First-principles data

CoCr(PO4)2 (space group P21/m) / r2SCAN+U / average Bader volume per Co atom 8.0 Å³ / average Bader volume per Cr atom 7.9 Å³ / average Bader volume per P atom 2.7 Å³ / average Bader volume per O atom 13.7 Å³
ScAgAl2 (space group Pnma) / DFT-r2SCAN / average Bader volume per Sc atom 12.4 Å³ / average Bader volume per Ag atom 25.2 Å³ / average Bader volume per Al atom 17.0 Å³
V6AuGe (space group Pm-3) / DFT-r2SCAN / average Bader volume per V atom 11.9 Å³ / average Bader volume per Au atom 22.4 Å³ / average Bader volume per Ge atom 19.4 Å³
FeCr2O8(NO2) (space group C2/m) / r2SCAN+U+rVV10 / average Bader volume per Fe atom 7.5 Å³ / average Bader volume per Cr atom 7.1 Å³ / average Bader volume per N atom 6.5 Å³ / average Bader volume per O atom 14.5 Å³
Y2Ru2In (space group Immm) / DFT-r2SCAN / average Bader volume per Y atom 16.0 Å³ / average Bader volume per Ru atom 25.9 Å³ / average Bader volume per In atom 23.4 Å³
BaLa2Co3O9 (space group P-1) / r2SCAN+U / average Bader volume per Ba atom 19.9 Å³ / average Bader volume per La atom 17.4 Å³ / average Bader volume per Co atom 7.3 Å³ / average Bader volume per O atom 11.5 Å³
TiAl (space group Pnma) / DFT-r2SCAN / average Bader volume per Ti atom 12.9 Å³ / average Bader volume per Al atom 19.3 Å³
RhBr2Cl (space group Fddd) / r2SCAN+rVV10 / average Bader volume per Rh atom 14.0 Å³ / average Bader volume per Br atom 29.1 Å³ / average Bader volume per Cl atom 26.0 Å³
Y3Ag3TiS8 (space group R-3m) / DFT-r2SCAN / average Bader volume per Ag atom 19.0 Å³ / average Bader volume per Y atom 14.4 Å³ / average Bader volume per Ti atom 9.2 Å³ / average Bader volume per S atom 27.6 Å³
BiTiTeO6 (space group P-31c) / DFT-r2SCAN / average Bader volume per Bi atom 18.1 Å³ / average Bader volume per Ti atom 7.1 Å³ / average Bader volume per Te atom 10.6 Å³ / average Bader volume per O atom 14.1 Å³
MoCr3Pd12 (space group P4/mmm) / DFT-r2SCAN / average Bader volume per Mo atom 13.3 Å³ / average Bader volume per Cr atom 10.9 Å³ / average Bader volume per Pd atom 15.9 Å³
La12Cu5In (space group Immm) / DFT-r2SCAN / average Bader volume per La atom 30.5 Å³ / average Bader volume per Cu atom 25.8 Å³ / average Bader volume per In atom 45.1 Å³